DFT results

Rb2TeSe2 (Cmc2_1) by r²SCAN+rVV10 -> formation energy -0.99 eV per atom